Simulation summary

Within r2SCAN+rVV10, orthorhombic IrSF (space group Pbcn) is found to have a crystallographic density D<sub>x</sub> of 9.43 g/cc, a formation energy ΔE<sub>cp</sub> relative to the most competing phases of 156 meV per atom, a cohesive energy E<sub>c</sub> of 4.70 eV atom⁻¹ and a Fermi-level density of states of 0.03 per eV per atom. triclinic (NO<sub>2</sub>)<sub>2</sub>Zr<sub>4</sub>(NO<sub>3</sub>)(PO<sub>4</sub>)<sub>2</sub>(OH)F<sub>10</sub> (space group P1) was studied in DFT (r2SCAN), where its total magnetic moment per atom equals 0.00 Bohr magnetons per atom. Within DFT (r2SCAN), triclinic YGe<sub>3</sub>N<sub>3</sub> (space group P1) is found to have a formation energy ΔE<sub>cp</sub> relative to the most competing phases of 108 meV per atom. cubic La<sub>2</sub>Pd<sub>2</sub>O<sub>7</sub> (space group Fd-3m) was studied in DFT (r2SCAN), where its crystallographic density D<sub>x</sub> equals 6.90 g/cc, its formation energy ΔE<sub>cp</sub> relative to the most competing phases equals -40 meV per atom and its cohesive energy E<sub>c</sub> equals 5.28 eV atom⁻¹. orthorhombic CuCrF<sub>8</sub> (space group Cmcm) was studied in r2SCAN+U+rVV10 (remark: the magnetic order is undecided), where its maximum magnetic moment on an individual atom equals 1.18 Bohr magnetons, its saturation magnetisation μ_0M_s equals 0.00 T and its energy of the lowest non-ferromagnetic order relative to the ferromagnetic state equals -31 meV per magnetic atom. Within DFT (r2SCAN), monoclinic Fe<sub>3</sub>CoAs<sub>4</sub> (space group Pm) is found to have an E<sub>f</sub> of -0.11 eV atom⁻¹. orthorhombic IrSb<sub>2</sub>O<sub>5</sub> (space group Pbcn) was studied in r2SCAN+rVV10 (remark: the magnetic order is undecided), where its maximum magnetic moment on an individual atom equals 0.29 Bohr magnetons, its saturation magnetisation μ_0M_s equals 0.07 T, its magnitude of the spin polarization at the Fermi level equals 64 % and its energy of the lowest non-ferromagnetic order relative to the ferromagnetic state equals 0.0 meV per magnetic atom. rhombohedral Be(NO<sub>3</sub>)F (space group R3) was studied in r2SCAN+rVV10, where its theoretical minimum direct band gap equals 4.48 eV. Within derived from G0W0@HSE06, rhombohedral CsRbO (space group R-3m) is found to have a ΔE<sub>g</sub> (G₀W₀ − HSE06) of 0.75 eV. rhombohedral In<sub>2</sub>V<sub>2</sub>Te<sub>5</sub> (space group R-3m) was studied in r2SCAN+rVV10, where its crystallographic density D<sub>x</sub> equals 5.85 g/cc, its formation energy ΔE<sub>cp</sub> relative to the most competing phases equals 33 meV per atom and its cohesive energy E<sub>c</sub> equals 3.56 eV atom⁻¹. Sc6MnNi (space group Amm2) was studied in DFT (r2SCAN), where its maximum magnetic moment on an individual atom equals 3.94 Bohr magnetons and its energy of the lowest non-ferromagnetic order relative to the ferromagnetic state equals -65 meV per magnetic atom. Within r2SCAN+U, RbFeO2 (space group Cc) is found to have a total magnetic moment per atom of 0.00 Bohr magnetons per atom. Within DFT (r2SCAN), monoclinic ScAl<sub>3</sub>B<sub>4</sub>O<sub>12</sub> (space group C2) is found to have a total magnetic moment per atom of 0.00 Bohr magnetons per atom. rhombohedral Y<sub>3</sub>NiHfN<sub>5</sub> (space group R3m) was studied in DFT (r2SCAN), where its volume per atom equals 15.7 Å^3/atom. Within DFT (r2SCAN), monoclinic ZrNb<sub>3</sub>Cr<sub>2</sub>Mn<sub>6</sub> (space group Cm) is found to have a total magnetic moment per atom of 0.00 Bohr magnetons per atom. Within DFT (r2SCAN), monoclinic Mg<sub>3</sub>MoN<sub>4</sub> (space group C2/m) is found to have a crystallographic density D<sub>x</sub> of 4.67 g/cc, a formation energy ΔE<sub>cp</sub> relative to the most competing phases of 162 meV per atom, a cohesive energy E<sub>c</sub> of 4.58 eV atom⁻¹ and a Fermi-level density of states of 0.04 per eV per atom.